Q: What does DFT-r2SCAN give for moganite (SiO$_2$) (+3% [010]/[001] shear strain)?
A: The strain energy per atom is 0.488 meV per atom and the tangential stress is 0.409 GPa.

Task: estimate the DFT-r2SCAN result for HfIr (P4/mmm, No. 123).
Answer: θ$_D$ from the mean sound velocity 260.5 K

Q: What does DFT (LDA) give for fluorite CaF$_2$ ((110)-plane biaxial strain: -3%)?
A: The m$_e$* is 0.55 m₀.

Q: What does mBJ give for RaSb$_2$O$_6$ (P$\bar{3}$1m, No. 162) (remark: doubtful)?
A: The directionally averaged hole effective mass (harmonic mean) is 2.551 m₀.

Q: What does DFT-PBEsol give for La$_4$NbAs$_2$Te (P2/m, No. 10)?
A: The incompressibility is 60 GPa.

Task: estimate the DFT (LDA) result for ordered Ga$_{0.5}$Al$_{0.5}$P$_{0.5}$Sb$_{0.5}$ (P3m1, No. 156) (remark: doubtful: it includes the strain energy of another functional's geometry).
Answer: E$_f$ -0.19 eV per atom

Task: estimate the LAK result for Li2RuO3 (Immm) (remark: doubtful: it includes the strain energy of another functional's geometry).
Answer: E$_f$ -1.81 eV per atom

Q: What does DFT-HSE06 give for ordered Ta$_{0.6}$Nb$_{0.4}$C (Immm, No. 71) (remark: doubtful: it includes the strain energy of another functional's geometry)?
A: The E$_f$ is -0.73 eV per atom.